Computed values

Task: estimate the PET-MAD-S 1.6 (machine-learned potential) result for Pb₂GeGa₅ (P3m1, trigonal).
Answer: lowest optical phonon at the zone centre (negative if imaginary) 24.41 cm⁻¹

Task: estimate the SevenNet-l3i5 (machine-learned potential) result for VFe₂Al (Fm3̄m, cubic) ((110) in-plane biaxial strain of +2%, no out-of-plane cell relaxation).
Answer: lowest optical phonon at the zone centre (negative if imaginary) 191.8 cm⁻¹

Task: estimate the PBE result for SnGeO4 (Cmmm) (+1.6% uniaxial strain along [100]).
Answer: lowest optical phonon at the zone centre (negative if imaginary) 125.8 cm⁻¹

Task: estimate the PBEsol result for TaWAs₂ (Pmm2, orthorhombic) (biaxial ε∥ = -1.2%, (100) plane).
Answer: lowest optical phonon at the zone centre (negative if imaginary) 73.94 cm⁻¹